crystal  case  method  result
the gas-phase protolysis Hf(N(CH3)2)4 + (CH3)3CNH2 → Hf((CH3)3CNH)(N(CH3)2)3 + HN(CH3)2  -  ωB97X-D3(BJ)  reacting Hf-N bond length in reactant 1 2.05 Å; Mayer bond order of the reacting Hf-N bond in the first reactant 1.04; q(Hf) (Hirshfeld, reactant 1) 0.70 e; length of the reacting H–N bond in the second reactant 1.02 Å; Mayer bond order of the reacting H-N bond in the second reactant 0.99
first intermediate in the aqueous cleavage of the Hf-N bond of Hf(NH2)3-NHHf(NH2)3 (a cluster model of a nitrogen-rich nitride of Hf) by F⁻  3 further explicit waters, etchant at 1 mol/L, a path on which the metal first binds the new group; at this point: with the bond whole and a new group other than water on the metal  B3LYP-D4/C-PCM  Hf–N distance to the leaving group 2.290 Å
the gas-phase ligand exchange Hf(N(CH3)2)3Cp + SiH2Cl2 → Hf(N(CH3)2)2CpCl + SiH2ClN(CH3)2  -  ωB97X-D3(BJ)  reacting Hf-N bond length in reactant 1 2.05 Å; Mayer bond order of the reacting Hf-N bond in the first reactant 1.04; q(Hf) (Hirshfeld, reactant 1) 0.63 e; length of the reacting Si–Cl bond in the second reactant 2.04 Å; Mayer bond order of the reacting Si-Cl bond in the second reactant 1.18; q(Si) (Hirshfeld, second reactant) 0.35 e